DFT results

DD-r2SCAN predicts that Pt on Si's site next to interstitial H in diamond cubic Si (space group Fd-3m) (in its lowest form at each charge) has a lowest eigenvalue of the elastic dipole tensor in charge state 0 (positive for lattice expansion) of -5.8 eV, a second-largest principal component of the elastic dipole tensor for charge state 0 (positive if the defect expands the lattice) of 3.6 eV and a highest principal component of the elastic dipole tensor, P_max (charge state 0, positive for expansion of the host) of 4.5 eV. HSE06-D3(BJ)//r2SCAN+rVV10 gives the reaction Ga* + NMe3(g) → Ga(NMe3)* at a top Ga atom (originally bonded to 5 F) on (01-12) GaF3 at the fivefold site (periodic surface cell, 2.01 nm² in area) (remark: not checked against measurements) a reaction energy for uptake of the ligand of -1.86 eV. r²SCAN gives NZr (space group Fm-3m) (under (110)[001] shear, all other stress components relaxed) a G (small strain) of 126 GPa. r2SCAN+rVV10//rev-vdW-DF2 gives the reaction Rh(cod)(Cp)* → Rh(cod)* + (Cp)* on Rh(211) precovered with 1.1 (Cp) per nm² (1.78 nm² cell, cod: 1,5-cyclooctadiene) (remark: the same calculation in rev-vdW-DF2 missed its lab check on clean surfaces' barriers; the slab's lower magnetic state isn't used) a transition-state energy referenced to the vapor-phase reactant of -3.00 eV and a TS energy shift, covered minus clean surface, gas-referenced of 0.46 eV. PBE0-D3(BJ)//ωB97X-D3(BJ) predicts that the gas-phase dissociative electron attachment e⁻ + Ti(NHtBu)(OMe)3 → Ti(NHtBu)(OMe)2⁻ + OCH3 (remark: not checked against measurements; a ground state's spin is unsure) has an Eth (thermochemical, 0 K) of 4.03 eV. ωB97M-V/SMD//B3LYP-D4 gives the first reaction intermediate formed when the H2F3⁻ ion cleaves the Si-N bond of Si(CH3)(NH2)2-NHSiH3 (a model cluster for SiCN) in aqueous solution (3 further explicit waters, etchant at 1 mol/L, associative path; at this point: adduct) a WBI(Si–N_leaving) of 0.74, a q_IAO(central Si) of 1.70 e, a q_IAO(leaving N) of -1.16 e and a Wiberg bond order of the new Si–F bond of 0.46. r2SCAN+rVV10 on rev-vdW-DF2 geometries predicts that an ordered monolayer of the phosphonic acid C8H19O3P (R-PO(OH)2 → RPO3H* + H*, R = octyl, H* on a surface anion) on clean RuO2(110) (molecular coverage 5.1 nm⁻², 2 per periodic cell) (remark: not checked against measurements; r2SCAN+rVV10's magnetism here may be an artefact) has a bare-substrate work function of 5.61 eV. RPBE//rev-vdW-DF2 predicts that the reaction Al(CH3)3* → Al(CH3)2* + CH3* on Al-terminated RuAl(100) precovered with 1.9 chd per nm² (1.61 nm² cell, chd: 1,3-cyclohexadiene) (remark: the program warned about an electronic state) has an ETS − E(separately adsorbed products) of 0.69 eV. RPBE ΔSCF on r2SCAN+rVV10 geometries predicts that a C atom (bonded to 3 H and N; C-N 1.49 Å; one of 8 alike) of intact adsorbed Ta(NMe2)5 on clean CoSi2(111) with the surface stacking sequence Si/Co/Si (at a coverage of 0.91/nm²) (remark: not checked against measurements; at best metastable, as a reacted form is lower) has a C 1s XPS chemical shift vs. C bonded to 3 H and N in gas-phase Ta[N(CH3)2]5 (adsorbate-free surface work function added) of -0.28 eV. ωB97M-V/SMD//B3LYP-D4 gives the aqueous cleavage of the Ga-P bond of Ga(OH)2(H2O)-PH2 (a cluster model of GaP) by H3PO4 (6 further explicit waters, etchant at 1 mol/L, a path on which the metal first binds the new group) (remark: this method missed its lab check; in ωB97M-V/SMD it lies below a neighboring minimum, so is no barrier from that side; includes the metal's uptake of water; the metal may hold too few waters) a G(TS3, Ga-P breaking) − ΣG(isolated reactants) at 25 °C of -27.0 kJ mol⁻¹. r²SCAN gives a N self-interstitial next to a Sc substitutional on Al (N_i–Sc_Al) in AlN (minimum-energy configuration at every charge state) (remark: not checked against measurements) a lowest eigenvalue of the elastic dipole tensor in charge state 0 (positive for lattice expansion) of 14.4 eV, a second-largest principal component of the elastic dipole tensor for charge state 0 (positive if the defect expands the lattice) of 22.1 eV and a highest principal component of the elastic dipole tensor, P_max (charge state 0, positive for expansion of the host) of 28.5 eV. optB88-vdW on rev-vdW-DF2 geometries gives an ordered monolayer of the thiol C7H8S (R-SH → RS* + ½ H2, R = benzyl) on unmodified iridium (111) (remark: not checked against measurements; a thicker slab probably binds a little more strongly; a small difference, which magnifies errors) a reaction energy per additional molecule as coverage goes from 3.93 to 4.49 nm⁻² (negative if favourable) of -1.2 eV and a reaction energy per additional molecule as coverage goes from 4.49 to 5.24 nm⁻² (negative if favourable) of -1.7 eV. DD-RSH-CAM predicts that Sn on Mg's site in MgAl2O4 spinel (space group Fd-3m) has a luminescence band width at room temperature for capture of a hole by the defect with charge +1 of 0.87 eV. HSE06 ΔSCF on r2SCAN+rVV10 geometries predicts that a Nb atom (bonded to 5 Cl, and to O of the surface) of intact adsorbed NbCl5 on α-cristobalite SiO2 (101) with a trimethylsiloxy grafting density of 2.4 nm⁻² and a surface OH density of 2.4 nm⁻² (at a coverage of 0.61/nm²) (remark: not checked against measurements; one of several forms of this termination; less sure, as electrons probably drifted into a level that the hole pulls down; less sure for a transition metal in a compound) has a XPS chemical shift of Nb 3d5/2 vs. Nb bonded to 5 Cl in NbCl5(g) of -1.61 eV. r²SCAN predicts that BP (F-43m) with a substitutional carbon concentration of 1.3×10²¹ cm⁻³ (3.12% of the phosphorus sublattice) (without spin-orbit coupling, periodic arrangement of neutral dopant atoms, undoped bulk r2SCAN cell dimensions) (remark: the same calculation in HSE06 missed its lab check) has a calculated dopant-induced band-gap change ΔEg between host-derived band edges of -0.008 eV. ωB97M-V//ωB97X-D3(BJ) predicts that the oxidative addition reaction Rh(CH2CHCH2)(CO) + H2S → RhH(CH2CHCH2)(SH)(CO) in the gas phase (remark: this method missed its lab check on transition metals' reaction enthalpies) has a reaction enthalpy ΔHr (298 K) of -89.2 kJ mol⁻¹, a free enthalpy of reaction ΔrG at 100 °C and 1 bar of -31.2 kJ mol⁻¹, a free enthalpy of reaction ΔrG at 200 °C and 1 bar of -15.7 kJ mol⁻¹, a free enthalpy of reaction ΔrG at 300 °C and 1 bar of -0.4 kJ mol⁻¹ and a free enthalpy of reaction ΔrG at 400 °C and 1 bar of 14.7 kJ mol⁻¹. r²SCAN gives heavily doped GaAs (F-43m) with 3.12% substitution of Ga by B ([B] = 6.9×10²⁰ cm⁻³) (ordered doping, neutral -43m-symmetry centers, lattice parameters constrained to those of the undoped r2SCAN crystal) (remark: not checked against measurements) an average distance from B to its nearest neighbors of 2.179 Å, a shift of B away from its nominal lattice site of 0.00 Å and an average first-shell distance around the replaced atom in the undoped lattice of 2.454 Å. optB86b-vdW on r2SCAN geometries predicts that vacancy-assisted Be migration in NV2 (space group P-31m) (substituting for V, as a complex with a vacant V site) (remark: not checked against measurements; a structure wasn't relaxed in its final electronic state) has a solute–vacancy binding energy (positive = attractive) of 0.39 eV. r²SCAN predicts that an Au substitutional on Ti (AuTi) in tetragonal O3SrTi (space group I4/mcm) (charge -1, atom: Sr with 12 O at 2.59 to 3.16 Å, 3.4 Å from the defect) has a Sr Bader charge q (ground state) of 1.62 e and a change in Sr Bader charge relative to the perfect crystal of -0.01 e. ωB97M-V/SMD//B3LYP-D4 gives the aqueous oxidation of the Si-H bond of SiH2(CH3)-H (a cluster model of hydrogen-rich SiC or SiCO) by HO2⁻ (extra explicit H2O: 3, etchant: 1 mol/L, reaction type: multistep oxidation) (remark: this method missed its lab check) a gas-phase electronic energy component of the Gibbs free energy of activation at 25 °C of -14.6 kJ mol⁻¹, a contribution of implicit solvation to the free energy of activation at 25 °C of 54.6 kJ mol⁻¹, a contribution of the zero-point energy change to the free energy of activation at 25 °C of 2.6 kJ mol⁻¹, a ΔH‡_thermal (25 °C, excl. ZPE) of 0.5 kJ mol⁻¹ and a −TΔS‡ at 25 °C of 44.5 kJ mol⁻¹. PBEsol ΔSCF on r2SCAN+rVV10 geometries gives an N atom (in NH2; bonded to 2 H, and to 2 Cu of the surface; one of 2 alike) of the adsorbed product of the step N2H4 → NH2* + NH2* (N2H4 dissociates at its N-N bond) on Cu(100) (clean surface) (at a coverage of 0.99/nm²) (remark: the product may have lower forms) a N 1s BE (vs. EF, one-point calibration to experiment) of 397.73 eV. rev-vdW-DF2 predicts that an ordered monolayer of the carboxylic acid C19H38O2 (R-COOH → RCOO* + ½ H2, R = octadecyl) on unmodified aluminum (111) (molecular coverage 4.84 nm⁻², 1 per periodic cell) has a n(gauche) for the tail bonds of 0 per cell, an average number of bonds to the surface of 2 per molecule and a bond length ⟨r(O_mol–Al_surf)⟩ of 1.93 Å. r²SCAN predicts that heavily doped GaSb (F-43m) with 3.12% substitution of Ga by Si ([Si] = 5.5×10²⁰ cm⁻³) (ordered neutral dopants, r2SCAN+rVV10 lattice parameters of the pristine host, spin-orbit coupling neglected) (remark: not checked against measurements) has a Fermi level position above the conduction band edge of the undoped host in the rigid-band approximation (RBA) at the same electron count of 0.544 eV and a D(EF) for rigid bands of the pure host at matched electron density of 3e+21 per eV per cm³. r2SCAN+rVV10//rev-vdW-DF2 predicts that CHOH(ads) on F-precovered Ru(0001) with an F areal density of 11.8 × 10^14 cm⁻² (slab area 1.02 × 10⁻¹⁴ cm² per cell) (remark: the same calculation in rev-vdW-DF2 missed its lab check on clean surfaces) has a formation energy relative to CH4(g), H2O(g) and H2(g) of 1.31 eV. GGA-PBEsol predicts that amorphous Ti60C15N25 (a-Ti60C15N25) (rapidly cooled from the liquid state) (remark: some light atoms bonded to each other; not fully relaxed; a learned potential made the glass) has a mass density (ρm) of 4.83 g/cm3. HSE06 on r2SCAN geometries predicts that the perfect dislocation of pure screw character in AsGa (space group F-43m) (Burgers vector 1/2⟨110⟩, line along ⟨110⟩, core structure: shuffle set, in the middle of a six-membered ring, dipole array with cores 20 Å apart) (remark: not checked against measurements) has a dislocation line energy (core + elastic) of 0.837 eV/Å. r2SCAN-D4/SMD//B3LYP-D4 predicts that the aqueous cleavage of the Si-N bond of Si(OSiH3)3-NHSiH3 (a cluster model of silicon oxynitride) by H3PO4 with H3O⁺ (3 further explicit waters, etchant at 1 mol/L, its parts already together, associative path) (remark: this method missed its lab check; ωB97M-V's Si-N barriers are far below those from measured etch rates) has a Gibbs free energy barrier at 25 °C (largest rise from the reactants or any preceding minimum) of 46.3 kJ mol⁻¹ and a lg(k/s⁻¹) per bond from Eyring theory at 25 °C and c(preassociated etchant) = 1 mol/L of 4.7. HISS predicts that interstitial O near the interface of amorphous HfO2 on amorphous In3GaZn2O8 (4.3 Å into the amorphous In3GaZn2O8 from interface 2, bonded to 2 In + 2 Zn at charge +2, bonded to 3 In + 1 Zn at charge -2) (remark: one site in one model; includes a wider rearrangement of the stack; the defect moves or rebonds away from this site; not converged with the cell's size; the same calculation in HSE06 missed its lab check) has a (+1/-2) charge transition level above the VBM of amorphous In3GaZn2O8 of 1.81 eV. r²SCAN gives an O atom (bonded to 3 In and 1 Zn at 2.13 to 2.17 Å) in amorphous In-Ga-Zn oxide (In:Ga:Zn = 3:2:1) (defect-free, quenched sample 3) (remark: such values missed their lab check; a learned potential made the glass) a ¹⁷O quadrupole coupling constant (C_Q) of -2.42 MHz and an electric field gradient asymmetry parameter of 0.60. DD-RSH-CAM gives an Y substitutional on Mg (YMg) in ordered Mg0.75Cd0.25Te (space group P-43m) (alloy with an ordered atomic arrangement) (remark: this method missed its lab check) a lowest stable charge state of -1 e. r2SCAN+rVV10 gives a top Al atom (originally bonded to 3 O) carrying 3 OiPr (the surface has 3 H on its O atoms) on bare α-Al2O3(0001) (1.37 nm² cell) a Bader atomic charge of Al of 2.60 e, a total Bader charge of the ligands of -2.59 e, a Δz of the Al atom (positive outward) of 1.12 Å, a shortest Al-surface bond distance, d_min of 1.93 Å and a remaining back-bond count of the Al atom to the surface of 3. rev-vdW-DF2//r2SCAN+rVV10 gives the reaction OH* + N2H4 → NHNH2* + H2O (surface group's replacement) on hydroxylated (001) surface of anatase TiO2, bearing 4.7 terminal OH groups per square nanometre (slab model with a 1.28 nm² lateral cell) (remark: not checked against measurements) a reactant adsorption energy (negative if bound) of -0.87 eV, an E_rxn (separated products vs. separated reactants) of 0.35 eV, a reaction energy for the lowest-energy site found, between separated reactants and separated products of -0.03 eV, a pre-desorption reaction energy, from separated reactants to adsorbed products of -0.16 eV and a desorption energy of the gaseous product of 0.51 eV.